Computed values

Formula & Space group & System & Functional & Remark & Result \\
\hline
gaseous ZnMe(NEtMe) & - & name: (ethylmethylamido)(methyl)zinc & binary-encounter-Bethe (BEB) theory on G0W0 levels//ωB97X-D3(BJ) & not checked against measurements & total electron-impact ionization cross section at 50 eV 16.4 Å²; total electron-impact ionization cross section at 70 eV 17.5 Å²; total electron-impact ionization cross section at 100 eV 17.3 Å²; total electron-impact ionization cross section at 200 eV 14.3 Å²; total electron-impact ionization cross section at 500 eV 8.82 Å²; total electron-impact ionization cross section at 1000 eV 5.50 Å² \\
β-silicon nitride & - & vacancy–boron complex (Vac$_{N}$–B$_{Si}$), 3-coordinate N site, mean N–Si bond length 1.73 Å, spin-only moments 0 μB (charge 0) and 1 μB (charge -1) & HSE06 + one-dimensional multiphonon theory & one charge is never the lowest (negative U); from an extrapolated curve; such values missed their lab check badly, and real capture can be far faster & direct multiphonon capture cross-section at 300 K (electron capture at charge 0) 8.6e-16 cm²; direct multiphonon capture cross-section at 150 K (electron capture at charge 0) 1.2e-15 cm²; direct multiphonon capture cross-section at 450 K (electron capture at charge 0) 7e-16 cm²; direct multiphonon capture coefficient at 300 K (electron capture at charge 0) 1.2e-08 cm³/s; activation energy of the capture cross-section near 300 K (electron capture at charge 0) -0.01 eV \\
AlH–Br bond-breaking step AlHBr* → AlH* + Br* on Al-terminated D023-ZrAl$_3$(110) & - & - & r²SCAN+rVV10//rev-vdW-DF2 & the same calculation in rev-vdW-DF2 missed its lab check & activation barrier from the adsorbed reactant 0.20 eV \\
beryllium telluride (BeTe) & No. 216 & pure shear stress on the (111) plane in the [1$\bar{1}$0] direction & DFT (r2SCAN) & - & volume change (at 1.4% shear strain) 0.0 %; volume change (at 3.5% shear strain) 0.0 %; volume change (at 7% shear strain) 0.0 %; volume change (at 10.5% shear strain) 0.0 %; volume change (at 14% shear strain) 0.0 %; volume change (at 17.5% shear strain) -0.1 % \\
α-quartz silicon dioxide & No. 154 & oxygen–zirconium complex (O$_{i}$–Zr$_{Si}$), charge +1, spin 1/2, about C1 symmetry, nucleus: Si with 4 O at 1.59 to 1.71 Å, 2.52 Å from the atom with the most spin & PBEsol on HSE06 geometries & the isotropic part lacks core polarization & isotropic ²⁹Si hyperfine coupling a 8.21 MHz; axial ²⁹Si hyperfine coupling b (A∥ = a + 2b) -1.56 MHz \\
HfSiO4 & I41/amd & N on O's site, net spin 1 μB at charge +4 and 2 μB at charge +3 & DFT (r2SCAN) & it has rearranged away from the named sites; the same atoms are lower as another defect; one charge is never the lowest (negative U); the spin is unsure; such values missed their lab check & relaxation energy (charge +3, from the geometry of charge +4) 0.47 eV \\
pentatungsten trisilicide (W$_5$Si$_3$) & No. 140 & W$_5$Si$_3$-type crystal, [100] tensile test, cell otherwise free to relax & RPBE & - & true tensile stress (at 1% tensile strain) 3.37 GPa; true tensile stress (at 2.5% tensile strain) 7.88 GPa; true tensile stress (at 5% tensile strain) 13.8 GPa; true tensile stress (at 7.5% tensile strain) 17.7 GPa; true tensile stress (at 10% tensile strain) 19.8 GPa; true tensile stress (at 12.5% tensile strain) 20.7 GPa \\
TaC & Fm-3m & in shear on (111) along [11-2], other stresses relaxed & DFT (r2SCAN) & - & strain energy (at 1.4% shear strain) 1.8 meV/atom; strain energy (at 3.5% shear strain) 11.3 meV/atom; strain energy (at 7% shear strain) 44.1 meV/atom; strain energy (at 10.5% shear strain) 96.1 meV/atom \\
VN & P-6m2 & Os on V's site & PBEsol on r²SCAN geometries & not checked against measurements & solution energy (against bulk Os and bulk V) 3.68 eV \\
Mo(110) slab with a p(2×1) array of O adatoms in threefold-coordinated hollows (½ monolayer) & - & Ti atom (in C9H21O3Ti; bonded to 3 O, and to 2 O of the surface) of reacted Ti(OiPr)4 (split into C9H21O3Ti (on Mo and O) and C3H7O (on Mo)), areal coverage of 0.55 per square nanometer & PBEsol ΔSCF on r²SCAN+rVV10 geometries & its lab check passed, but had no case like this; its calibration, in a metal, may not carry over; other products may be lower; less sure for a transition metal in a compound & core-level Ti 2p3/2 binding energy (from the Fermi level, calibrated to one measured line) 456.01 eV \\
Sc–N bond scission in ScCl$_2$(H$_2$O)-NHSc(OH)$_2$(H$_2$O), a molecular model of ScN, via acidic hydrolysis with H$_3$O⁺ in water & - & hydrolysis reaction, 3 additional explicit waters, etchant concentration 1 mol/L & ωB97M-V/C-PCM//B3LYP-D4 & this method missed its lab check; the metal has fewer neighbors than in many solids, so may react far more easily than its film; the metal may hold too few waters; ωB97M-V's barriers on metals are below measured ones; forms with a further bridge, which can be much lower, were left out & Gibbs energy barrier at 25 °C (largest rise from the reactants or any minimum reached first) 72.5 kJ/mol; log10 of the Eyring rate per bond in s⁻¹ (25 °C, 1 mol/L of etchant) 0.1 \\
Si(110) terminated with one H per outermost Si atom & - & etch step (*Si)(*SiH)2SiI + I(g) → (*SiH)2SiI2 + *Si• (I• breaking the Si-Si back bond), 1.25 nm² slab cell & RPBE//r²SCAN+rVV10 & r2SCAN+rVV10 missed its lab check on barriers; semilocal DFT tends to lower or remove radicals' barriers & activation barrier (from the adsorbed state) 0.90 eV; reverse barrier 0.59 eV \\
solid Mg(C14H29N2Si)2 (C14H29N2Si has SMILES C[Si](C)(CN1CCCCC1)[N-]C1CCCCC1) & - & molecular solid, space group: P2/c, formula units per primitive cell: 4 & rev-vdW-DF2 & - & density 1.151 g/cm³; lattice constant along the unique axis 10.099 Å \\
polar o-phase (Pca21) Hf$_{0.5}$Zr$_{0.5}$O$_2$ (100) film with 6 layers of metal ions and vacuum on both sides & - & polar axis c, Hf and Zr in alternate planes, 1×2 cell, bare, doped with 1 Ce for Hf per 51 Å² cell, dopants in the outermost cation layer at the face with the lower vacuum level before doping & r²SCAN+rVV10 & not checked against measurements; the doped film is only metastable; includes a lasting rearrangement of the host & solution energy (taking up fluorite CeO2 and giving off monoclinic HfO2) -0.267 eV per Ce; change on doping in the vacuum-level step (face with the higher vacuum level before doping minus face with the lower vacuum level before doping) 0.36 eV \\
monoclinic ZrO2 & P21/c & W on Zr's site, charge +1, spin 1/2, about C1 symmetry, nucleus: Zr with 7 O at 2.04 to 2.27 Å, 3.33 Å from the atom with the most spin & hybrid DFT (HSE06) & hardly checked against measurements for such a metal; the isotropic part is numerically unsure by about 3 MHz; the isotropic part lacks core polarization & isotropic ⁹¹Zr hyperfine coupling a -5.38 MHz \\
o-hafnium dioxide & No. 29 & strontium atom occupying a hafnium lattice site (Sr$_{Hf}$), total magnetic moment 1 μB for q = +1 and 0 μB for q = 0 & hybrid DFT (HSE06) & the same atoms are lower as another defect; such energies were too low in their lab check & vertical emission energy if radiative (electron capture at charge +1) 3.91 eV; vertical photoionization energy (hole release from charge +1) 2.18 eV \\
indium zinc oxide (amorphous, 1 In per 3 Zn) & - & Zn atom (bonded to 4 O; 2.99 Å from the defect) at two interstitial H from a split H2 (charge 0; as one H on metal and a hydroxyl; the metals nearest to either H are Zn at 1.6 Å, Zn at 2.3 Å, Zn at 2.4 Å, Zn at 2.4 Å and Zn at 2.6 Å) & LAK on r²SCAN geometries & such values missed their lab check; a learned potential made the glass & quadrupole coupling C_Q of ⁶⁷Zn -16.2 MHz \\
solid Al2(hmds)2(Me)2(NH2)2 & - & molecular crystal, space group P21/c, 2 formula units per primitive cell, hypothetical packing copied from the Ga analogue & r²SCAN+rVV10//rev-vdW-DF2 & the same calculation in rev-vdW-DF2 missed its lab check on differences between like compounds; melting and decomposition are ignored; a very soft mode may overstate the entropy and pressure & log10 of the vapor pressure in Pa (25 °C) -6.8; log10 of the vapor pressure in Pa (125 °C) -0.2; log10 of the vapor pressure in Pa (175 °C) 2.0; log10 of the vapor pressure in Pa (225 °C) 3.8; sublimation temperature at a vapor pressure of 1 Torr 450 K \\
P21/c monoclinic Hf$_{0.5}$Zr$_{0.5}$O$_2$ in which N occupies 3.12% and F occupies 3.12% of the anion sites & - & zero pressure, one Hf$_{16}$Zr$_{16}$O$_{60}$N$_2$F$_2$ SQS & DFT (PBEsol) & not checked against measurements & mean optical permittivity 5.16 \\
electron-impact fragmentation of HfF$_4$(PH$_3$) gas into the cation HfF$_3$(PH$_3$)⁺ and the atomic anion F⁻ & - & - & CCSD(T)//ωB97X-D3(BJ) & not checked against measurements & thermochemical threshold energy at 0 K 9.73 eV \\
bare RuO2(110) & - & ordered monolayer of the carboxylic acid C7H6O2 (R-COOH → RCOO* + H*, R = phenyl, H* on a surface anion), 3.4 molecules per nm², 2 per cell & BEEF-vdW on rev-vdW-DF2 geometries & this kind of calculation missed its lab check; r2SCAN+rVV10's magnetism here may be an artefact; such changes were mostly too negative; without spin, though the layer may be magnetic & change in work function on coating -0.98 eV \\
Ir substituting for Al at the coincidence interface of IrAl(110) with O-terminated α-quartz SiO2(0001) & - & one antisite atom per 1.27 nm², matched at 10:6 surface cells, rotated by 0°, SiO2 strained by 1.4% and -0.6% & DFT (r2SCAN) & not checked against measurements; an idealized interface, with no sites tried inside the SiO2; the partner has distorted; the host has moments that may be an artifact; the conductor would break within itself first; the fracture surfaces are metastable; the bare oxygen-rich face may have a lower form & free-surface segregation energy from a substitutional site in bulk IrAl (negative if bound) (antisite atom on the IrAl fracture surface) -1.83 eV \\
4H-SiC & P63mc & interstitial Zn, 4H polytype, neutral, 1e20 defects/cm³, averaged over directions & PBEsol (partly with r²SCAN force constants) + T-matrix and Boltzmann transport & the same calculation in r2SCAN missed its lab check; from a small supercell, whose images affect the defect strongly & lattice thermal conductivity at 300 K (with only the defect's force-constant change, as if it had no mass) 253 W/(m K) \\
intermediate 1 in the scission of the W-O bond of WO$_3$ (cluster model WO$_2$(OH)-OWO$_2$OH) by HF in an aqueous medium & - & 2 further explicit waters, etchant at 1 mol/L, a path on which the metal first binds the new group; at this point: with the bond whole and a new group other than water on the metal & ωB97M-V/SMD//B3LYP-D4 & - & W-O Wiberg bond order (bond to the leaving group) 0.67; intrinsic atomic orbital charge on the central W 2.10 e; intrinsic atomic orbital charge on the leaving O -0.81 e; W-F Wiberg bond order (new bond) 0.61 \\